formula; case; theory; remark; isotropic ¹⁷O hyperfine coupling [MHz]; principal ¹⁷O hyperfine value (smallest in size) [MHz]; principal ¹⁷O hyperfine value (middle in size) [MHz]; principal ¹⁷O hyperfine value (largest in size) [MHz]
a-InGaZnO4 (cooling rate 3 K/ps); "O atom (neighbours Zn at 2.00 Å (which has 4 O), Zn at 2.01 Å (5 O), Zn at 2.07 Å (4 O), In at 2.18 Å (5 O); 2.35 Å from the defect) at interstitial H (charge 0; as H on metal; nearest metals Zn at 1.7 Å, Zn at 1.7 Å, Ga at 2.8 Å, In at 3.1 Å and In at 3.2 Å)"; LAK on r2SCAN geometries; "a learned potential made the glass; the structure isn't a minimum in HSE06; this form is never the stable one in HSE06"; -54.0; -25.0; -26.0; -111